Computed values

NbV<sub>4</sub>MoC<sub>6</sub> (space group P-6m2) by PBEsol => formation enthalpy -0.13 eV per atom
PdPtMn2 (space group F-43m) by rSCAN (remark: not the ground state; doubtful: it includes the strain energy of another functional's geometry) => formation enthalpy -0.29 eV per atom
Ti3CN2 (space group Cmcm) by r²SCAN => formation enthalpy -1.70 eV per atom
TaNb<sub>2</sub>C<sub>3</sub> (space group C2/m), ordered C2/m structure with 39% unlike-atom pairs by PBEsol => formation enthalpy -0.55 eV per atom
Ag<sub>5</sub>CuSn<sub>2</sub> (space group Pmm2) by revTPSS (remark: doubtful: it includes the strain energy of another functional's geometry) => formation enthalpy -0.04 eV per atom
orthorhombic AgCuAs2S2 (space group Pmn21, #31) by PET-OMat-S (machine-learned potential) => formation enthalpy -0.12 eV per atom
WNi<sub>2</sub>Al (space group Fm-3m) by PBEsol => formation enthalpy -0.16 eV per atom
LaZnSb<sub>2</sub> (space group P4/nmm) by PBEsol => formation enthalpy -0.67 eV per atom
GeTi2SnO6 (space group Fm-3m) by SevenNet-l3i5 (machine-learned potential) => formation enthalpy -2.06 eV per atom
tetragonal HfNbO4 (space group I-4m2, #119) by r²SCAN (remark: doubtful: it includes the strain energy of another functional's geometry) => formation enthalpy -3.26 eV per atom
LiAsSe<sub>2</sub> (space group C2/m), C2/m starting geometry by PBE+D3 => formation enthalpy -0.59 eV per atom
Co<sub>4</sub>OsN<sub>4</sub> (space group P-43m) by PET-OMat-S (machine-learned potential) => formation enthalpy 0.32 eV per atom
Cd<sub>2</sub>SeTe (space group Pmn2<sub>1</sub>) by SevenNet-0 (machine-learned potential) => formation enthalpy -0.55 eV per atom
TiMoN (space group R3m) by SevenNet-0 (machine-learned potential) => formation enthalpy -0.98 eV per atom
HfTi3N4 (space group R-3m) by SCAN (remark: doubtful: it includes the strain energy of another functional's geometry) => formation enthalpy -1.96 eV per atom
TiGe<sub>2</sub>O<sub>6</sub> (space group C222) by PBE (remark: doubtful: it includes the strain energy of another functional's geometry) => formation enthalpy -1.99 eV per atom